Simulation summary

rock-salt CaSe (space group Fm-3m) by r2SCAN+rVV10 → calculated minimum direct band gap 3.41 eV; vs observed: smallest direct gap = 4.9 eV (NaCl structure, 2 K, at X)